Simulation summary

SrCdO2 in Pnma was studied in SevenNet-0 (machine-learned potential) (remark: without LO-TO splitting), where its maximum zone-center phonon frequency (no LO-TO splitting) equals 472 cm^-1.

Within PET-OMAD-S (machine-learned potential), orthorhombic In5Sn in Cmmm is found to have a compression modulus of 42 GPa.

Within AM05, Sn2GePb9 in P3m1 is found to have a DOS near EF (about ±0.4 eV) of 0.355 states/eV per atom.

Within PBEsol, SrCo2Pb2 in I4/mmm is found to have a V/N of 22 Å^3/atom.

Within HSE06, SrAg2PbS4 in I222 (on the lattice of SrAg2GeS4) is found to have a minimum optical phonon frequency ω_min at the Γ point (imaginary modes negative) of 42.21 cm^-1.

Within r2SCAN+SOC, Mg3PtZn2 in P4/mmm (on the lattice of Mg3PtAu2) is found to have a calculated band gap of 0.0 eV.

Al5P2As3 in I-4m2 (-2% biaxial strain in the (110) plane) was studied in PBEsol, where its V/N equals 21 Å^3/atom.

tetragonal TiPtCu in P4/nmm was studied in HSE12s, where its calculated band gap equals 0.0 eV.

tetragonal NbFePtPd in I-4m2 was studied in PBEsol, where its DOS near EF (about ±0.2 eV) equals 1.063 states/eV per atom, its average Fermi velocity equals 2.540 10⁵ m/s, its spin polarisation near the Fermi level equals -66.04 %, its arithmetic mean of the Voigt and Reuss shear moduli equals 94.98 GPa, its modulus of elasticity (Hill average) equals 250.5 GPa and its C11 equals 311.1 GPa.

Within PET-OMat-S (machine-learned potential), orthorhombic ZnCd4SeTe4 in Imm2 is found to have a compression modulus of 37 GPa.

Within LDA, Li2ZnBr2Cl2 in Cmm2 is found to have an electron effective mass of 0.35 m_0.

Within TPSS, Al3NP2 in P3m1 is found to have an electron effective mass of 0.19 m_0.